First-principles data

Formula & Functional & Result \\
\hline
Sn in Al39Ga9N48 at +1% strain & VASP (PBEsol, Makov-Payne) & energy depth of the (+/−) defect level 0.193 eV; effective electron correlation energy U -0.107 eV; optical ionization energy E$_{opt}$ 1.35 eV \\
C point defect in the Al$_{44}$Ga$_{4}$N$_{48}$ host & VASP (PBEsol, Makov-Payne) & energy depth of the (+/−) defect level 0.753 eV; effective electron correlation energy U -0.315 eV \\
Sn-doped Al$_{30}$Ga$_{16}$B$_{2}$N$_{48}$ under +1% strain & our DFT code (r²SCAN, Freysoldt) & energy depth of the (+/−) defect level -0.215 eV; effective electron correlation energy U 0.533 eV \\
C point defect in the Al$_{36}$Ga$_{12}$N$_{48}$ host & HSE (32% exact exchange) with Kumagai-Oba charge correction & energy depth of the (+/−) defect level 1.17 eV; optical ionization energy E$_{opt}$ 2.88 eV \\
Sn-doped Al$_{48}$N$_{48}$ under +1% strain & VASP (PBEsol, Makov-Payne) & energy depth of the (+/−) defect level 0.656 eV; effective electron correlation energy U -0.242 eV; optical ionization energy E$_{opt}$ 1.82 eV \\
Sn-doped Al$_{38}$Ga$_{8}$In$_{2}$N$_{48}$ under +2% strain & VASP (PBEsol, Makov-Payne) & energy depth of the (+/−) defect level -0.0808 eV; effective electron correlation energy U 0.258 eV; optical ionization energy E$_{opt}$ 0.998 eV \\
Sn in Al12Ga36N48 & VASP (PBEsol, Makov-Payne) & energy depth of the (+/−) defect level -0.679 eV; effective electron correlation energy U 1.43 eV \\
Se-doped Al$_{37}$Ga$_{11}$N$_{48}$ under −1% strain & VASP (PBEsol, Makov-Payne) & energy depth of the (+/−) defect level -0.356 eV; effective electron correlation energy U 0.814 eV; optical ionization energy E$_{opt}$ 0.465 eV \\
S point defect in the Al$_{41}$Ga$_{7}$N$_{48}$ host & VASP (PBEsol, Makov-Payne) & energy depth of the (+/−) defect level -0.335 eV; optical ionization energy E$_{opt}$ 0.689 eV \\